We ran r²SCAN+rVV10 on a vacuum-separated Hf0.5Zr0.5O2 (001) slab containing 8 cation planes and constructed from the tetragonal structure (space group P42/nmc) (indexed on a 3.6 × 3.6 × 5.2 Å cell, Hf and Zr in alternate planes, in-plane lattice relaxed, with areas as cut, bare) (remark: not checked against measurements) and found that its E_rel of the parent crystal (reference: bulk monoclinic P21/c) is 94.5 meV per cation.

When a single W adatom on 2% biaxially tensile-strained freestanding monolayer 2H-WS2 is calculated with rev-vdW-DF2 (remark: the same atoms are lower as another defect; such values missed their lab check), the charge-state transition level (+/0) referenced to the VBM is 0.17 eV, the charge-state transition level (+/0) under the CBM is 1.28 eV, the vacuum-aligned ε(+1/0) is -5.70 eV, the charge-state transition level (0/−) referenced to the VBM is 1.55 eV, the charge-state transition level (0/−) under the CBM is -0.10 eV and the vacuum-aligned ε(0/-1) is -4.32 eV.

We ran RPBE on PBEsol geometries on interstitial He at the 1/2⟨110⟩ 60° dislocation in Rh [Fm-3m] (Burgers vector 1/2⟨110⟩, line along ⟨110⟩, glide plane (111), one defect per 8.0 Å of line) (remark: the same calculation in r2SCAN missed its lab check in other metals) and found that its defect–dislocation interaction energy, with attraction counted as positive is 1.63 eV.

When Si solute at the (10-11)[1-210] STGB in hcp Ru (substituted for Ru, areal solute concentration 7.6 atoms/nm²) is calculated with PBEsol + Landauer transport (remark: the same calculation in r2SCAN missed its lab check on pure metals' clean boundaries; may not be converged), the solute-induced increase in specific grain boundary resistance is 0.3 fΩ m², the RA product is 0.583 fΩ m², the average reflection probability R is 48.5 % and the ballistic Landauer conductance per unit area is 0.8320 ×10¹⁵ S/m².

We ran r²SCAN + Boltzmann transport with a constant mean free path on Sc6Pb5 [Ibam] (r2SCAN structure, axes c < a < b) (remark: this method missed its lab check; a component's sign depends on the scattering that is assumed) and found that its initial slope dρ_H/dB of the ordinary Hall resistivity for B ∥ a at 295 K (negative if electron-like) is 10.8 ×10⁻¹⁰ m³/C, its 295 K ordinary Hall coeff. (low field, B along b, − for electrons, + for holes) is 12.1 ×10⁻¹⁰ m³/C, its initial slope dρ_H/dB of the ordinary Hall resistivity at 295 K for B ∥ c (negative if electron-like) is 1.08 ×10⁻¹⁰ m³/C and its orientation-averaged normal Hall coefficient at 295 K (low field, negative for n-type conduction) is 8.00 ×10⁻¹⁰ m³/C.

When gaseous C7H7 (SMILES Cc1[c]cccc1) is calculated with ωB97M-V//ωB97X-D3(BJ) (remark: not checked against measurements), the adiabatic electron affinity (AEA) is 1.14 eV.

We ran DD-PBE0 on HSE06 geometries on a complex of aluminum replacing gallium and a vacancy on the gallium sublattice in hexagonal gallium(III) nitride (charge 0, spin 3/2, about Cs symmetry, nucleus: N with 3 Ga at 1.92 to 1.93 Å, with the most spin, mean of 2 alike) and found that its isotropic hyperfine parameter A_iso of ¹⁴N is 11.4 MHz, its ¹⁴N anisotropic hyperfine constant b (A∥ = a + 2b) is 10.7 MHz, its e²Qq/h (¹⁴N) is 3.09 MHz and its local spin population from Voronoi analysis is 0.690 electrons.

When the gas-phase dissociative ionization e⁻ + Ru(allyl)Br(CO)2 → RuBr(CO)2 + allyl⁺ + 2 e⁻ is calculated with PBE0-D3(BJ)//ωB97X-D3(BJ) (remark: not checked against measurements), the E_th (thermochemical, 0 K) is 10.42 eV.

We ran DD-r²SCAN on a vacancy of In in bixbyite In2O3 [Ia-3] (on the In site with 6 O neighbours at a mean 2.18 Å, net spin 1 μB at charge -2 and 0 μB at charge -3, in a metastable form at charge -2) (remark: one charge is never the lowest (negative U)) and found that its mass-weighted lattice relaxation ΔQ between the -2 and -3 charge states is 3.00 amu^½ Å and its maximum ionic displacement between the -2 and -3 charge states is 0.17 Å.

When 2% biaxially tensile-strained free-standing ML 2H-WSe2 containing one Ta_W defect is calculated with dielectric-dependent range-separated hybrid r²SCAN (remark: depends on the cell's size; a charge is only barely stable; such values missed their lab check), the charge-state transition level (+/0) referenced to the VBM is 0.08 eV, the charge-state transition level (+/0) under the CBM is 2.21 eV and the vacuum-aligned ε(+1/0) is -5.77 eV.

We ran HSEsol on Al on Si's site in Si2N2O [Cmc21] (in its lowest form at each charge) (remark: not checked against measurements) and found that its V_rel (q = +1, E_F = VBM) is 4.4 Å³ and its relaxation volume for q = +1, E_F at the CBM is 13.9 Å³.

We ran HISS on a complex of a substitutional carbon impurity and the vacancy in c-elemental silicon (net magnetization 0 μB (q = 0), 1 μB (q = -1)) (remark: the spin is unsure; may be a broken-symmetry spin state; this method missed its lab check) and found that its charge-state transition level (0/−) referenced to the VBM is 0.85 eV and its charge-state transition level (0/−) under the CBM is 0.57 eV.